Crystal; Symmetry; Case; Theory; Remark; Static dielectric constant; experimental value
Ruddlesden–Popper K2O7SrTa2; -; -; r²SCAN+D3(BJ); -; 39; -
MgZn4S2Se3; R3m; -; r2SCAN; -; 9; -
GaLaTe2; Pmc2_1; -; PBEsol; doubtful; 25; -
orthorhombic AgAlO2; -; applied [001]–[010] shear of +2.4%; r2SCAN; -; 9; -
tialite (Al2O5Ti); -; -; r²SCAN+D3(BJ); -; 14; -
AgAlS2; P-4m2; under 1.5 GPa pressure; PBEsol; -; 8; -
Cs2Na2S3SeZr; P1; -; r2SCAN; -; 6; -
CaCsN3O6; R3; -; r²SCAN+D4; -; 5; -
B2CSe; I-42d; -; PBEsol; doubtful; 10; -
AlN3Sc2; C2/m; -; PBEsol; doubtful; 49; -
InNbO4; Pnc2; +1.2% biaxial strain in the (001) plane; PBEsol; -; 22; -
AgZrPO5; C2/c; -; r2SCAN; -; 20; -
La2O3; Pnma; -; PBEsol; -; 36; La2O3 (P-3m1): static permittivity 30 (approximate value)
wurtzite BP; -; ε_[0001] = -1.2%, uniaxial; PBEsol; -; 9; unstrained BP (cubic, F-43m): static permittivity 11 (298 K)
Br6Li2NaP; R-3; -; r2SCAN; -; 20; -
AsBiLu2O8; C2; (001) in-plane biaxial strain of +1.2%; PBEsol; doubtful: the cells may differ in a second way, such as a distortion that only some of them made, so their differences needn't come from the stated change; 19; -
CdHgMg2Se4; I-4; -; PBEsol; doubtful; 11; -
BaBrF; Pnma; -; r²SCAN+D3(BJ); -; 6; -
AgGaSiSe4; I-4; -; r2SCAN; -; 9; -
LaYO3; P-6m2; -; r²SCAN+D3(BJ); -; 13; LaYO3 (Pnma): static permittivity 29 (film, La2O3 and Y2O3 combined 1:1)
S3SeSn2Zn2; Cm; -; r2SCAN; -; 14; -
CsS3Si; P-1; uniaxial [100] strain of +1.5%, laterally clamped; r2SCAN; -; 8; -
F4H2KRb; I422; -; PBEsol; -; 7; -
GaSn3C3N; Pm; -; r2SCAN; doubtful; 13; -
BeCd4S5; I-4; at 2 GPa; r2SCAN; -; 9; -
Zn4SSe3; Cm; -; PBEsol; -; 10; -
SrMgOTe; P63mc; -; r2SCAN; -; 10; -
AgAuRb2Se2; C2/m; -; r2SCAN; -; 8; -
CaH6Mg2; P4/mmm; (110) in-plane biaxial strain of +2.4%; r²SCAN+D3(BJ)-ATM; -; 13; -
CaCd2Cs2Se4; C2/m; (010) in-plane biaxial strain of -2%; r2SCAN; -; 10; -
SnHfSiGeO7; P1; -; PBEsol; -; 20; -
CdSSeZn; Cm; (001) in-plane biaxial strain of -1%; r2SCAN; -; 9; -